1. bixbyite indium oxide, fluorine at an interstitial site, charge 0, spin 1/2, about C1 symmetry, nucleus: In with 6 O at 2.16 to 2.26 Å and 1 F at 2.17 Å, 2.17 Å from the atom with the most spin: PBEsol on HSE06 geometries ¹¹⁵In nuclear quadrupole coupling constant -107 MHz, ∫(ρ↑ − ρ↓) dV over the atom's Voronoi cell -0.003 electrons
2. InGaZnO4 (P2/m), Li on Zn's site next to a vacancy of O, Ga and Zn ordered in rows, charge 0, spin 1/2, on the O site with 3 In and 1 Zn at a mean 2.12 Å, about Cs symmetry, nucleus: In with 6 O at 2.14 to 2.21 Å, 5.79 Å from the atom with the most spin: DFT-HSE06 (remark: this charge is never the stable one) ¹¹⁵In nuclear quadrupole coupling constant 151 MHz, quadrupole asymmetry parameter 0.60, ∫(ρ↑ − ρ↓) dV over the atom's Voronoi cell 0.002 electrons, s contribution to the site's PAW-sphere spin magnetisation 0.002 electrons